baddeleyite-type hafnium dioxide, F-on-O substitution complexed with interstitial H (F_O–H_i), charge +1, spin 1/2, on the O site with 3 Hf at a mean 2.08 Å, about C1 symmetry, nucleus: F with 3 Hf at 2.15 to 2.26 Å and 1 O at 2.47 Å, part of the defect, 3.9 Å from the atom with the most spin; hybrid DFT (HSE06) (remark: this charge is never the stable one); Voronoi spin population of the atom 0.001 electrons
Si (elemental silicon), substitutional In complexed with interstitial Fe (In_Si–Fe_i), charge 0, spin 3/2, about C2v symmetry, nucleus: Si with 4 Si at 2.35 to 2.39 Å and 1 Fe at 2.81 Å, 2.81 Å from the atom with the most spin; r2SCAN on HSE06 geometries; Voronoi spin population of the atom -0.024 electrons
4H-carborundum in P63mc, no. 186, B-on-Si substitution complexed with a C interstitial (B_Si–C_i), 4H polytype, charge 0, spin 1/2, on the hexagonal site of Si, about Cs symmetry, nucleus: Si with 4 C at 1.86 to 1.89 Å, 2.65 Å from the atom with the most spin, mean of 2 alike; PBEsol on HSE06 geometries; Voronoi spin population of the atom 0.033 electrons